Simulation summary

Within r2SCAN+rVV10, Reuss's bound at 300 K, cubic NaBiSe2 in #227 is found to have a Reuss bulk modulus KR at room temperature (r2SCAN) of 39.2 GPa. Within r2SCAN+rVV10, Ge2Te3 in P63/mcm (no spin) is found to have a ΔHf of 0.0 eV per atom. Within r2SCAN+rVV10, Ni5SbTe2 in I4/mmm is found to have a modulus of rigidity (G) of 32 GPa and a Young's modulus E of 79 GPa. The (111) face of tetragonal Be2InGa3Sn2As8 in #81 was studied in r²SCAN (remark: may be polar), where its γ_surf equals 0.9 J/m². Within r2SCANh, of the electrons alone, at long wavelengths, orthorhombic Ga2Se5 in #58 is found to have a Δn of 0.830 and a refractive index (RI) of 2.892. trigonal W8Mo3Te6S16 in #150 was studied in HSE06+D3, where its V/N equals 19 Å^3/atom. Within r²SCAN, the (112) face of tetragonal Cu3GeSe4 in #121 is found to have a γ_surf of 0.5 J/m². tetragonal TiCdAl38Sb40 in #111 was studied in r2SCAN+rVV10, where its calculated E_gap equals 0.0 eV. Within r²SCAN, the (0001) face of trigonal Rb3Au3Zn4 in #164 is found to have a γ_surf of 0.3 J/m². tetragonal CuAu2TaTe4 in #111 (temperature: 600, bands: hse06, carriers: holes, doping: 19) was studied in AMSET without the carriers' screening of phonons (r2SCAN's bands fitted to HSE06's, with spin-orbit coupling), where its p-type Seebeck coefficient S (10¹⁹ cm⁻³, 600 K, AMSET) equals 323 μV/K. Within r²SCAN, B1 gallium monophosphide is found to have a ρ of 4.99 g/cc, an energy relative to competing phases of 496 meV atom⁻¹, a crystal binding energy relative to isolated atoms of 3.14 eV per atom and a D(EF) of 0.53 per eV per atom. Experimentally, GaP (zincblende, F-43m) has a density of 4.129 g/cm³ and a cohesive energy of 174 kcal/mol. rhombohedral Ru3OsSi4 in #146 was studied in r²SCAN, where its total magnetic moment per atom equals 0.0 μB per atom. Within r2SCAN+U+rVV10, trigonal TiWCl6 in #162 is found to have a modulus of rigidity (G) of 8 GPa and a Young's modulus E of 20 GPa. The (100) surface of Hf11Zr7N24 in Amm2 was studied in r²SCAN (remark: may be polar), where its γ_surf equals 1.9 J/m². Within PBEsol, cubic BaCaNi2H6 in #225 is found to have a ρ of 5.14 g/cc, an energy relative to competing phases of 68 meV atom⁻¹ and a D(EF) of 0.21 per eV per atom. Within r2SCAN+D4, the (10-3) surface of ZrTe2S in P21/m is found to have a work function Φ of 4.6 eV. triclinic Sc12Ti5N18 in #2 was studied in r²SCAN, where its ΔHf equals -2.0 eV per atom. tetragonal boron nitride in #136 (carriers: holes) was studied in PBEsol, with HSE06's band energies, where its percentage of hole resistivity due to acoustic phonon scattering (rounded to the nearest 5%) equals 35 % and its m*_DOS,h (HSE06 bands) equals 1.94 m₀. monoclinic Cs2WO2F4 in #15 was studied in HSE06, where its calculated E_gap equals 5.8 eV. Within r²SCAN, tetragonal Re2BeB2 in #127 is found to have a spin polarization P of the electric current (P < 0 for minority spin) of 0.00 %, a smallest principal value of the plasma frequency tensor of 2.75 eV, a maximum plasma frequency over all directions of 4.07 eV, a ρ0λ of 26.2 10⁻¹⁶ Ω m², a best-axis resistivity scaling figure of merit ρ0 × λ of 17.1 10⁻¹⁶ Ω m² and a resistivity scaling figure of merit ρ0 × λ (worst axis) of 35.6 10⁻¹⁶ Ω m². Within r2SCAN+U+rVV10, tetragonal TaVO4 in #109 is found to have a total magnetic moment per atom of 0.3 μB per atom. Within r2SCAN+U, triclinic copper silicofluoride in #2 (remark: the magnetic order is undecided) is found to have a maximum on-site magnetic moment of 0.85 Bohr magnetons, a magnetization of 0.13 T and an energy by which FM order is favored over the best competing order of 0.0 meV per magnetic atom. The (10-12) surface of TaC in P63/mmc was studied in r²SCAN, where its γ_surf equals 2.7 J/m². When TaC (phase not stated) is measured, the mean surface energy is 1.29 J/m² (1373 K). tetragonal Sr3Sn2O5S2 in #139 was studied in G0W0@r2SCAN, where its onset energy of fast electron-initiated impact ionization (G0W0) equals 10.5 eV, its calculated G0W0 band gap used for the impact ionization rates equals 2.97 eV, its G0W0 onset of fast hole-initiated impact ionisation equals 6.8 eV and its one-shot GW lifetime of electrons 15 eV above the bottom of the conduction band equals 1.44 fs.